First-principles data

compound, space group, case, functional, remark, result
Na2CdTiO4, I-4, "(100) surface, 7.6 Å film", HSE06 hybrid DFT, -, ionization energy 6.79 eV
(100)-oriented ZnRh2Y2 surface, "C2/c, monoclinic", 9.5 Å thick layer, HSE12s, -, density of electronic states g(E) within roughly 0.2 eV on either side of the Fermi level 0.496 states/eV per atom
La2Ni2Zn, Immm, "(100) surface, 8.6 Å film", HSE12s+SOC, -, vacuum work function 2.86 eV
(110)-oriented ZnSr2Ba surface, "P4mm, tetragonal", 8.5 Å thick layer, r2SCAN+SOC, -, vacuum work function 2.55 eV
Mo3Nb2Ti, "P4/mmm, tetragonal", -, PET-MAD-S 1.6 (machine-learned potential), -, volume 16.6 Å³/atom
(001)-oriented Ag2S surface, "P212121, orthorhombic", 3.5 Å thick layer, PET-OMAD-S (machine-learned potential), -, specific surface energy 0.40 J m⁻²
Y8PTe4Se3, "R-3m, rhombohedral", "He_i (q = 0), 32-atom cell, chemical potentials of the pure elements", r2SCAN meta-GGA, -, energy of formation 1.65 eV
Ti3Ir2In3, P-62m, -, r2SCAN+SOC, -, density of electronic states g(E) within roughly 0.4 eV on either side of the Fermi level 0.444 states/eV per atom
CaP2N4, "Cc, monoclinic", "Mo_P (site 2 of 2), 1/8 substitution", DFT (PBEsol), -, substitution energy E_sub 2.62 eV
CuNaF3, "Pnma, orthorhombic", -, HSE06 hybrid DFT, -, lattice constant a 5.903 Å; unit-cell edge length b 7.472 Å; lattice constant c 5.455 Å; D_calc 3.963 g/cm3; mean NN distance 1.984 Å; shortest nearest-neighbor distance 1.881 Å
InMgSiN3, "Cc, monoclinic", -, DFT-LDA, -, hole effective mass mh* harmonically averaged over directions 1.097 m₀
pyrite-type PdN2, Pa-3, "V substituting for Pd, 1 in 16", MS0, "doubtful: the moment doesn't fit the electron count, so bands are partly filled on this k-mesh", total spin magnetic moment of the cell 2.816 μB; highest spin magnetic moment among all atomic sites 2.324 μB
In2CuLa, "Cmcm, orthorhombic", -, HISS, -, density of electronic states g(E) within roughly 0.2 eV on either side of the Fermi level 0.331 states/eV per atom
BiInRb2Br5Cl, "P1, triclinic", -, r2SCAN meta-GGA, -, electron effective mass 0.43 m₀
AgSbS2, "P2/c, monoclinic", -, SCAN, -, electron effective mass 0.35 m₀
Ni2CuMg5O8, "P4/mmm, tetragonal", "v_Mg (q = 0) (site 1 of 2), 32-atom cell, chemical potentials of the pure elements", r2SCAN meta-GGA, doubtful, energy of formation 6.06 eV